DD-r2SCAN run on zircon-type HfSiO₄, nitrogen substitutional on oxygen, net spin 1 μB at charge +4 and 2 μB at charge +3 (remark: it has rearranged away from the named sites; the same atoms are lower as another defect; one charge is never the lowest (negative U); the spin is unsure) finished: (+4/+3) CTL above the VBM = 3.44 eV, (+4/+3) CTL below the CBM = 5.14 eV
rev-vdW-DF2 run on bare RuAl(110), ordered monolayer of the alkyne C6H10 (R-C≡CH → RCC* + ½ H2, R = butyl), 5.32 molecules per nm², 2 per cell (remark: r2SCAN+rVV10's magnetism here may be an artefact) finished: N_gauche in the tails = 0 per cell, mean count of surface attachment bonds = 5 per molecule, average C–Al bond length (molecule–surface) = 2.21 Å, average C–Ru bond length (molecule–surface) = 2.10 Å
r2SCAN-D4//ωB97X-D3(BJ) run on gas-phase DI process e⁻ + AsCl₂(NiPr₂) → 2e⁻ + AsCl₂⁺ + NiPr₂ (remark: not checked against measurements) finished: thermodynamic threshold (T = 0 K) = 10.95 eV
RPBE//r2SCAN+rVV10 run on uncovered Ta(110) surface, reaction TaCl5 → TaCl4* + Cl* (dissociative adsorption), 1.23 nm² cell (remark: not checked against measurements) finished: energy of adsorption before reaction, with negative values for bound states = -2.51 eV, E(product, best site found) − E(separated reactants) = -3.34 eV
DD-RSH-CAM run on ZnMgSe₂ (P4̄m2, tetragonal), iridium substitutional on zinc, an ordered alloy finished: zero-phonon energy for electron capture at a centre of charge +1 = 2.65 eV, Franck-Condon shift d_FC for capture of an electron by a center of charge +1 = 0.54 eV, avg. phonon energy (e⁻ capture at q = +1) = 26 meV, Huang–Rhys factor S (lower bound, electron capture, q = +1) = 20.7, classical barrier for nonradiative electron capture in the +1 charge state = 2.06 eV, PL peak position for radiative electron capture by the +1 charge state = 2.11 eV
r2SCAN+rVV10 run on Cr monomer on Os(0001) (remark: this method missed its lab check on barriers; functionals disagree on its spin) finished: adatom migration barrier for hopping in the most favorable direction = 0.198 eV
PW6B95-D3(BJ)//ωB97X-D3(BJ) run on the reactant complex of the gas-phase protolysis ScBr3 + HN(CH3)2 → Sc(N(CH3)2)Br2 + HBr, singlet (remark: not checked against measurements) finished: relative enthalpy ΔH at 298 K (isolated reactants taken as zero) = -171.9 kJ/mol
HSE06 (relaxed in HSE06) run on fluorine substituting for oxygen in amorphous InGaZnO₄ generated with a cooling rate of 270 K/ps, at an O site originally bonded to Ga at 1.80 Å, In at 2.16 Å, In at 2.17 Å, Fermi level at the conduction band minimum, against ½F2 and ½O2 (remark: a learned potential made the glass; not checked against measurements; one site in one model; includes a lasting rearrangement of the glass) finished: energy of formation for charge state +1 = -0.75 eV
binary-encounter-Bethe (BEB) theory on G0W0 levels//ωB97X-D3(BJ) run on gaseous AlMe(NEt2), name: (diethylamido)(methyl)aluminium (remark: not checked against measurements) finished: total electron ionization cross section at 8 eV = 0.118 Å², total electron ionization cross section at 10 eV = 0.798 Å², total electron ionization cross section at 12 eV = 1.64 Å², total electron ionization cross section at 15 eV = 3.95 Å², total electron ionization cross section at 20 eV = 8.85 Å², total electron ionization cross section at 30 eV = 15.6 Å²
r2SCAN + T-matrix run on zinc blende ZnTe, oxygen substitutional on tellurium, neutral, O relaxed off the site (remark: not checked against measurements) finished: lowest-lying phonon scattering resonance frequency, phase-shift derived, sharp or broad = 1.9 THz
DFT-r2SCAN run on TiSi (Pnma), free-standing 0.48 nm diameter [001] nanowire, 6 atoms per repeat, as Ti3Si3, 300 K, current along the wire (remark: not checked against measurements; partly reconstructed from the ideal cut; magnetic here, unlike the bulk, perhaps spuriously; functionals differ widely on its moments; another spin state competes) finished: ballistic conductance G_b with E_F shifted by -0.2 eV = 1.12 G₀, ballistic conductance G_b with E_F shifted by +0.1 eV = 1.33 G₀, ballistic conductance G_b with E_F shifted by +0.2 eV = 2.19 G₀
r2SCAN on r2SCAN+rVV10 geometries run on monoclinic ZrO₂(1̄11) hydroxylated to 4.5 bridged OH groups/nm², I atom (bonded to Hf, and to Zr of the surface; accepting an H bond from O; one of 2 alike) of intact adsorbed HfI4, coverage 0.75 per nm² (remark: a bond of the surface opens) finished: I Bader charge (ground state) = -0.56 e, net Bader charge of the core-ionized iodine atom, core-hole charge included = 0.07 e, core-hole-induced increase in the adsorbate's Bader electron count (overestimates CT) = 0.19, max–min spread in initial-state I 3d5/2 chemical shifts among like atoms = 0.09 eV
LAK on r2SCAN geometries run on amorphous phase of In-Ga-Zn-O with 4:1:1 cation stoichiometry, Zn atom (bonded to 4 O; 2.28 Å from the defect) at interstitial H (charge -1; as a hydroxyl; nearest metals Zn at 2.3 Å, In at 2.6 Å, In at 2.6 Å, Zn at 2.9 Å and In at 3.0 Å) (remark: such values missed their lab check; a learned potential made the glass; it may ionize in a larger cell; metals trap two of the electrons, and in HSE06 such forms are almost never as stable as charge +1; the sign means little, as η is near 1) finished: ⁶⁷Zn C_Q = 21.0 MHz
DFT-HSE06 run on diamond-cubic Ge, interstitial cobalt atom, at the measured lattice, charge +1, spin 1, about Td symmetry, nucleus: Ge with 4 Ge at 2.45 to 2.49 Å and 1 Co at 2.53 Å, 2.53 Å from the atom with the most spin, mean of 4 alike (remark: the isotropic part lacks core polarization) finished: smallest-magnitude principal value of the ⁷³Ge hyperfine tensor = -1.28 MHz, ⁷³Ge principal hyperfine coupling constant of intermediate magnitude = -2.49 MHz, largest-magnitude principal value of the ⁷³Ge hyperfine tensor = -2.49 MHz
RPBE//r2SCAN+rVV10 run on YF₃(010) surface, ligand transfer F* + HCl → Cl* + HF, which hands Cl to a top Y atom (originally bonded to 8 F), 1.66 nm² cell (remark: not checked against measurements) finished: energy of adsorption before the reaction step (negative if bound) = 0.05 eV, energy of reaction between the separated reactants and the separated products = 0.31 eV, reaction energy from the separated reactants to the adsorbed products, before desorption = 0.30 eV, E_des of the gaseous product = 0.01 eV
rev-vdW-DF2 run on cyclo[CH(SiI₂)CHCHCHCH]* on Si-terminated Mo₅Si₃(110) (remark: this method missed its lab check; some starts fell apart, so it may be short-lived) finished: formation energy relative to HI(g), SiH₄(g), CH₄(g) and H₂(g) = 2.04 eV
RPBE//r2SCAN+rVV10 run on clean InAs(111)B-2×2, reaction SiH4(g) → SiH3* + H* (dissociative adsorption) at two atoms of one trimer (bare As and bare As), 1.92 nm² cell (remark: r2SCAN+rVV10 missed its lab check on barriers) finished: activation energy from the adsorbed state = 1.69 eV, energy of the transition state above the separated reactants = 1.88 eV, overall energy barrier (largest rise from any state to a later one) = 1.88 eV
r2SCAN-D4//ωB97X-D3(BJ) run on the gas-phase ligand exchange IrCl(CO)3 + SiH2I2 → IrI(CO)3 + SiH2ClI (remark: not checked against measurements) finished: Δ_rH(298 K) = -46.9 kJ/mol
rev-vdW-DF2 run on otherwise H-covered Si(110), band of the bend of SiH bonded to three Si (the higher in wavenumber of 2 such; one mode per cell) beside the reacting site before the step SiH3CH3(g) → SiH2CH3* + H* (at two bonded surface atoms (bare Si and bare Si)), 1.3 nm² cell finished: harmonic vibrational wavenumber ν̃ = 626 cm-1
DFT-r2SCAN run on 4H-SiC, boron substitutional on carbon, 4H polytype, charge 0, nearly C3v symmetry, atom: the defect's B, with 4 Si as neighbours finished: highest local vibrational mode (LVM) frequency with only this atom allowed to move = 796 cm-1, middle principal Einstein frequency of the atom with the rest of the lattice held fixed = 729 cm-1, single-atom vibrational frequency in the softest direction with all other atoms frozen = 584 cm-1, Einstein wavenumber ν̃_E in the stiffest direction with the remaining atoms held fixed (supercell of 96 sites, one k-point) = 761 cm-1
DFT-r2SCAN run on amorphous In-Zn oxide (In:Zn = 1:1), Zn atom (bonded to 4 O at 1.92 to 2.02 Å) (the higher in coupling of 2 such), defect-free, quenched sample 7 (remark: such values missed their lab check; a learned potential made the glass) finished: ⁶⁷Zn C_Q = 24.7 MHz, η (EFG) = 0.55
TASK on r2SCAN geometries run on InAlP₂ (P-4m2) with a substitutional Be concentration of 6.8×10²⁰/cm³ (6.25% of In lattice sites), ordered alloy, periodic array of neutral dopants, at the undoped r2SCAN lattice, no spin-orbit coupling (remark: not checked against measurements) finished: Fermi energy below the valence band edge for jellium doping of the pure host to the same hole density = 0.218 eV
spin-polarized r2SCAN+rVV10 on geometries relaxed without spin run on a shorted capacitor of polar (Pca21) Hf0.5Zr0.5O2 (001) between N-ended VN(111) electrodes, 8 cation planes thick, ordered alloy, rock-salt VN strained to fit the film, abrupt single-domain model, polarization counted from cubic fluorite (remark: the same calculation in r2SCAN+rVV10 missed its lab check; an electrode reconstructed; sensitive to spin; includes any change in the interface's bonding) finished: electron barrier with polarization pointing away from the electrode minus that with it pointing toward the electrode = -1.43 eV
CCSD(T) with measured sublimation enthalpies and rev-vdW-DF2's formation energy of the solid run on reaction MoO2Cl2(g) + 10 SiH2Cl2(g) → MoSi2(s) + 5 SiHCl3(g) + SiCl2(g) + 2 SiO(g) + 5 H2(g) + 5 HCl(g) finished: enthalpy of reaction at 298 K = 3.56 eV